an O vacancy with added N near the interface of amorphous HfO2 on amorphous InGaZn4O7, 0.9 Å into the amorphous InGaZn4O7 from interface 2 by TASK (remark: one site in one model; shallow levels aren't counted; the defect moves or rebonds away from this site; includes a wider rearrangement of the stack; a more oxidized form may be more stable) → stable defect charge at EF − EV = 0, with EV that of a-InGaZn₄O₇ 5 e
interstitial fluorine near the interface between amorphous Al₂O₃ and the underlying amorphous InGaZn₄O₇, depth of 5.3 Å in amorphous Al₂O₃ from interface 1, 2 Al neighbor(s) in charge state +1, 1 Al neighbor(s) in charge state -1 by r²SCAN (remark: one site in one model; shallow levels aren't counted; includes a wider rearrangement of the stack; its depth differs with its charge) → stable defect charge at EF − EV = 0, with EV that of a-InGaZn₄O₇ 0.00 e, stable charge state at the CBM of amorphous InGaZn₄O₇ -1 e